Simulation summary

Task: estimate the DFT-r2SCAN result for C1 In1 Mn3 (space group Pm-3m, #221) (ferromagnetic).
Answer: magnetic moment 1.72 μB per atom